Calculated properties

Na4Mg2Zn2Sb3As (Fmm2, no. 42) by HSE06 → avg. distance from Sb to its 8 NNs 2.986 angstrom